Computed values

Compound  Space group  Theory  Remark  ΔE_f [eV per atom]
In3Se  R-3m  MS1  doubtful: it includes the strain energy of another functional's geometry  -0.17
Ca3Ge6Mg  #6  HSE06  -  -0.22